Simulation summary

Calculations on CuPt(110) surface (P4/mmm) (d_slab = 3.9 Å) with DFT (LDA) (remark: doubtful: it includes the strain energy of another functional's geometry) yield a γ_surf of 2.4 J/m².
Calculations on the (001) surface of MnAl12 (Im-3) (11.1 Å film) with DFT-r2SCAN yield a γ_surf of 1.3 J/m².
Calculations on LiAlS2(11-20) surface (P3m1) (d_slab = 7.5 Å) with PET-MAD-S 1.6 (machine-learned potential) yield a γ_surf of 0.3 J/m².
With SevenNet-0 (machine-learned potential), we obtain for In2AlNAs2(100) surface (Imm2) (d_slab = 7.7 Å) a γ_surf of 0.3 J/m².
Calculations on NiAs-type TiAs(11-20) surface (P6_3/mmc) (d_slab = 9.0 Å) with DFT-PBE (remark: doubtful: it includes the strain energy of another functional's geometry) yield a γ_surf of 1.4 J/m².
With MACE-MPA-0+D3(BJ) (machine-learned potential), we obtain for monoclinic Ga2O3(100) surface (d_slab = 11.9 Å) a γ_surf of 0.7 J/m².
With DFT-PBE, we obtain for B1 NaCl(110) surface (d_slab = 16.1 Å) a γ_surf of 0.3 J/m². Experiment gives NaCl (Fm-3m) a surface energy of 0.3 J/m² (experimental).
Calculations on Ba2AgAuBi2(11-20) surface (P-6m2) (d_slab = 10.0 Å) with DFT-PBE yield a γ_surf of 0.5 J/m².
With PET-OMat-S (machine-learned potential), we obtain for Cd2SSe(010) surface (Pmc2_1) (d_slab = 21.9 Å) a γ_surf of 0.3 J/m².
Calculations on the (100) surface of HfCoNiSi2 (I-4m2) (3.7 Å film) with PBE+rVV10L (remark: doubtful: it includes the strain energy of another functional's geometry) yield a γ_surf of 2.4 J/m².
Calculations on SiCO4(110) surface (C222_1) (d_slab = 4.4 Å) with DFT-PBEsol yield a γ_surf of 0.5 J/m².
Calculations on the (100) surface of TiSiO4 (Pmn21) (4.2 Å film) with rigid-ion Morse (force field) yield a γ_surf of 2.4 J/m².